DFT results

scalar-relativistic r2SCAN gives an isolated pair of neutral C and V atoms (lowest electronic state found) an energy of the next electron configuration found above the lowest (0.1 Å apart) of 0.21 eV, an energy of the next electron configuration found above the lowest (0.125 Å apart) of 0.55 eV, an energy of the next electron configuration found above the lowest (0.15 Å apart) of 0.98 eV, an energy of the next electron configuration found above the lowest (0.45 Å apart) of 0.62 eV, an energy of the next electron configuration found above the lowest (0.5 Å apart) of 0.11 eV and an energy of the next electron configuration found above the lowest (0.6 Å apart) of 0.86 eV.

r2SCAN predicts that O-vacancy defect in a-In-Ga-Zn-O of metal composition In:Ga:Zn = 1:2:1 (atomic) (structure 3, 171 atoms per cell, E_F = E_C, μ = ½E(O₂)) (remark: a learned potential made the glass; not checked against measurements; corrected for the glass's own relaxation) has a formation energy at the most stable site (charge +2) of 2.34 eV.

PBEsol on r2SCAN+rVV10 geometries predicts that Al substituting for Zr at the 180° domain wall on (010) in ferroelectric orthorhombic (Pca2_1) ZrO₂ (tetragonal order parameter of equal sign on both sides, polar layers in registry, charge q = -1, defect at (0, 0, 0) referred to the nonpolar parent cell, 54 Å² of wall per defect) (remark: not checked against measurements; uncorrected for its images' field, which can attract the wall) has a size of its energy difference between the two domains of 0.000 eV.

PBEsol ΔSCF on r2SCAN+rVV10 geometries predicts that a C atom (bonded to 3 H and O; one of 3 alike) of intact adsorbed Si(nPr)(OMe)3 on bare Cu(111) surface (surface coverage 0.67 nm⁻²) (remark: its lab check passed, but had no case like this) has a core-level C 1s binding energy (from the Fermi level, calibrated to one measured line) of 286.38 eV.